Computed values

formula & case & theory & remark & out-of-plane electric field Ez inside the film (negative if antiparallel to P) [MV/cm] \\
\hline
zero-bias MIM junction of FE Hf₀.₅Zr₀.₅O₂(001) (Pca2_1) with Mo(110) on both sides & 8 cation planes thick, ordered alloy, bcc Mo strained to fit the film, abrupt single-domain model, polarization counted from cubic fluorite, with 1/6 O removed for each outermost cation at its top interface, polarized away from the top interface & LDA on r2SCAN+rVV10 geometries & not checked against measurements & -1.4 \\